With r2SCAN+SOC, we obtain for the (001) facet of KAu3Sn3 in Pmmn (9.3 Å thin film) a computed electronic band gap of 0.00 eV.
With SCAN+rVV10, we obtain for a Tl(In) center in PdZnIn4 in P4/mmm (on 1 of 16 sublattice sites) a near-Fermi-level density of states (DOS, window half-width ≈ 0.4 eV) of 0.318 states/eV per atom.
Calculations on Ti2CrZn in P4/mmm with PET-OMat-S (machine-learned potential) yield a GH of 33.23 GPa, a VRH-averaged elastic modulus E of 91.30 GPa, a c11 of 182.0 GPa, a c12 of 99.66 GPa, a c13 of 95.08 GPa and a c33 of 147.8 GPa.
Calculations on the (111) facet of L12 TbTl3 (5.4 Å thin film) with DFT (r2SCAN) (remark: not the ground state) yield a surface energy σ of 0.59 J/m^2.
Calculations on the (100) facet of Ti2Pt in I4/mmm (11.0 Å thin film) with r2SCAN+SOC yield an electron work function of 3.75 eV.
Calculations on the (110) facet of Ag3Cu7 in P4/mmm (4.0 Å thin film) with HSE12s (remark: doubtful: it includes the strain energy of another functional's geometry) yield a surface energy σ of 1.03 J/m^2.
With DD-r2SCANH, we obtain for a V(Cl)^{0} center (site 5 of 5) in La2Cl5At in Pm (32-atom supercell) a computed largest Eg near the Fermi energy of 3.295 eV, a computed ε(lowest unoccupied) − ε(highest occupied) of 1.790 eV, a net spin magnetic moment per cell of 1 μB and a largest atomic spin magnetic moment of 0.143 μB.
Calculations on the (001) facet of Ba2ScO4 in I4/mmm (19.8 Å thin film) with DFT (PBEsol) yield a surface energy σ of 0.51 J/m^2.
Calculations on Mn4Ir3PtSn4 in P-43m with DFT (r2SCAN) (remark: not the ground state) yield a B0 of 126 GPa.
With AM05, we obtain for the (11-20) facet of Ba2AgCu in R3m (6.9 Å thin film) a surface energy σ of 0.68 J/m^2.
Calculations on a neutral C interstitial in Ti2MoRu in P4/mmm (32-atom cell) with DFT (r2SCAN) yield a near-Fermi-level density of states (DOS, window half-width ≈ 0.4 eV) of 0.726 states/eV per atom.
With rev-vdW-DF2, we obtain for Ta9As2Te16 in P1 (dopants on nearby sites) a near-Fermi-level density of states (DOS, window half-width ≈ 0.4 eV) of 0.418 states/eV per atom.
Calculations on the (010) surface of V3Cu in Cmmm (3.9 Å film) with r2SCAN+D3(BJ) yield an electron work function of 4.30 eV.
With DFT (r2SCAN), we obtain for the (010) facet of Rh2CoCu2Al5 in Amm2 (8.3 Å thin film) a near-Fermi-level density of states (DOS, window half-width ≈ 0.2 eV) of 0.394 states/eV per atom, a spin polarization P close to the Fermi level of 0.33 % and a largest atomic spin magnetic moment of 0.948 μB.
With DFT (LDA), we obtain for a Ge(C) center in Sc2C3N6 in R-3c (on 1 of 12 sublattice sites) a computed largest Eg near the Fermi energy of 2.712 eV and a computed ε(lowest unoccupied) − ε(highest occupied) of 2.712 eV.
With DFT (r2SCAN), we obtain for the (11-20) facet of TaNb2C2 in R-3m (6.3 Å thin film) a surface energy σ of 3.37 J/m^2.
With DFT (PBEsol), we obtain for the (11-20) surface of SrAg2Te2 in P-3m1 (13.9 Å film) a surface energy σ of 0.39 J/m^2.
Calculations on a Bi(In)^{0} center in MgIn2Bi in P4/mmm (32-atom supercell) with DFT (LDA) yield a near-Fermi-level density of states (DOS, window half-width ≈ 0.4 eV) of 0.432 states/eV per atom.
With r2SCAN+D3(BJ), we obtain for the (100) surface of Ag4Cu in P4/nmm (11.4 Å film) a near-Fermi-level density of states (DOS, window half-width ≈ 0.2 eV) of 0.297 states/eV per atom.
Calculations on the (010) facet of Ag2HgSiSe3Te in Cm (8.3 Å thin film) with hybrid DFT (HSE06) yield a computed electronic band gap of 2.09 eV.
Calculations on PbO2 in Pnma with HSEsol+SOC (remark: doubtful) yield a computed smallest direct gap of 0.630 eV.
With DFT (r2SCAN), we obtain for Ti8Al2C3NO2 in Cm an E_form of -1.53 eV/atom.
With PET-OMat-S (machine-learned potential), we obtain for K2In3 in I4/mmm a max. Γ phonon freq. (computed cell) of 187.3 1/cm.
Calculations on the (100) facet of Ba2Pt2In in C2/c (10.1 Å thin film) with DFT (PBEsol) yield a surface energy σ of 0.67 J/m^2.